* HfZr2S6 (P-3m1), (11-20) surface, 4.7 Å film: DFT (PBEsol) (remark: doubtful: the gap is so narrow that the bands may be crossed or inverted) computed minimum vertical band gap 0.507 eV
* Sr2Pt5Cd5 (Amm2), Ba substituting for Sr, 25% Ba: DFT (r2SCAN) electronic density of states near the Fermi level (within about 0.4 eV) 0.385 states/eV per atom
* MoN (P6₃/mmc), neutral Mo monovacancy (site 2 of 2), 32-atom cell, Mo-rich: DFT (PBE) defect formation energy -0.1 eV
* Mn₂V₂O₇ (C2/m), (110)-oriented surface, 15.0 Å film: DFT (PBEsol) electron affinity (EA) 5.1 eV; vs observed: Mn2V2O7 (phase not stated): electron affinity 3.9 eV (film, n-type, undoped, UPS and optical gap)
* Hf₃ZrP₄I₄ (P3m1): MACE-MPA-0+D3(BJ) (machine-learned potential) cell volume per atom 28 Å3/atom
* GeSe2 (I-42d), (110) surface, 8.5 Å film: PET-OMAD-S (machine-learned potential) E_surf 0.5 J m⁻²
* SnSi7 (P3m1): DFT (PBEsol) cell parameter a 3.914 Å, lattice constant c 13.00 Å
* Ca₂PtZn (Amm2), (010)-oriented surface, 6.3 Å film: PET-OMat-S (machine-learned potential) E_surf 0.7 J m⁻²
* InCl (Cmcm), (001)-oriented surface, 11.3 Å film: HSE06@PBE E_vac − E_VBM 5.5 eV
* WC-type VN, (112̄0)-oriented surface, 9.5 Å film: WC electronic density of states near the Fermi level (within about 0.2 eV) 0.527 states/eV per atom
* layered LiMoO₂ (R3̄m), (112̄0)-oriented surface, 8.3 Å film: DFT (LDA) electronic density of states near the Fermi level (within about 0.2 eV) 0.322 states/eV per atom
* Co3PtPd8Ni4 (R3m): EAM (force field) (remark: doubtful: the cell and its end members may not have kept one structure) enthalpy of mixing ΔH_mix from the R3m end members CoPd₂Ni and PtPd₂Ni -1.441 meV per atom
* CaC₂-II, (010)-oriented surface, 6.1 Å film: DFT (PBEsol) average distance from each atom to its closest neighbor 1.660 Å, separation of the film's two opposite outermost atomic planes 4.758 Å, separation of the closest pair of atoms 1.259 Å
* WMoGe2Si2 (P4mm), (110) surface, 4.6 Å film: DFT (PBE) electronic density of states near the Fermi level (within about 0.2 eV) 0.795 states/eV per atom
* α-GeS, two-dimensional (2D) nanosheet, 3 layers: DFT (LDA) (remark: doubtful) me* 1.66 mₑ
* TiSiC₂ (P1), neutral Si monovacancy (site 2 of 4), 48-atom cell: revPBE (remark: doubtful: the moment doesn't fit the electron count, so bands are partly filled on this k-mesh) net μ_spin per cell 1.412 μB, largest atomic spin magnetic moment 0.225 μB